| Formula | Space group | System | Method | Remark | Result |
|---|---|---|---|---|---|
| LaIrAl2 | Cmcm | (001) surface, 7.3 Å film | DFT-PBEsol | - | D(E) averaged from about 0.2 eV below to about 0.2 eV above E$_{F}$ 0.695 states/eV per atom |
| Ba$_{2}$Ta$_{2}$O$_{7}$ (barium tantalum oxide) | C2/m | (110) facet, 12.4 Å film | hybrid DFT (HSE06) | - | E$_{surf}$ 0.4 J/m^2 |
| Ba-Sr-Pd compound BaSr$_{2}$Pd$_{2}$ | Cmc2$_{1}$ | - | PET-MAD-S 1.6 (machine-learned potential) | - | heat of formation -0.5 eV per atom |
| Na$_{2}$Li$_{2}$SnO$_{4}$ (sodium lithium tin oxide) | P$\bar{1}$ | - | DFT-PBEsol | doubtful: it relaxed to a cell whose proportions differ from the given one's by over 8% | median energy of optical transitions 8.080 eV |
| Ti-V-Mo-Co compound Ti$_{15}$VMo$_{8}$Co$_{8}$ | F$\bar{4}$3m | - | DFT (r2SCAN) | - | D(E) averaged from about 0.4 eV below to about 0.4 eV above E$_{F}$ 0.831 states/eV per atom |
| Rb2LiTiCl6 | P-3m1 | (10-10) surface, 18.1 Å film | HSE12s | - | electron affinity (EA) 2.5 eV |
| Rb$_{4}$AuI$_{2}$Cl | P2/m | - | revM11 | - | calculated max. energy gap near E$_{F}$ 7.658 eV; calculated energy of the lowest unoccupied state relative to the highest occupied state 7.658 eV |
| Fe-Pt-Ni compound Fe$_{4}$Pt$_{3}$Ni | P4/mmm | (110) facet, 7.5 Å film | DFT (r2SCAN) | - | D(E) averaged from about 0.2 eV below to about 0.2 eV above E$_{F}$ 0.780 states/eV per atom; electron spin polarization in an energy window around E$_{F}$ -64.67 %; largest on-site spin moment 3.468 μ_B |
| CeFe2P2 | I4/mmm | (100) surface plane, thickness t = 7.6 Å | hybrid DFT (HSE06) | - | D(E) averaged from about 0.2 eV below to about 0.2 eV above E$_{F}$ 0.570 states/eV per atom |
| Ca-Sc-Ga compound CaSc$_{4}$Ga$_{5}$ | P4/mmm | - | v2-sregTM | - | D(E) averaged from about 0.4 eV below to about 0.4 eV above E$_{F}$ 0.555 states/eV per atom |
| NiCuIn3 | P3m1 | Pb substituting for In (next to 3 Cu, 6 In and 2 Ni), 1 in 18 | DFT-PBEsol | - | D(E) averaged from about 0.4 eV below to about 0.4 eV above E$_{F}$ 0.292 states/eV per atom |
| ordered Ta$_{0.5}$Nb$_{0.5}$Mo | P4/mmm | (110) facet, 9.0 Å film | optB88-vdW | doubtful: it includes the strain energy of another functional's geometry | E$_{surf}$ 2.8 J/m^2 |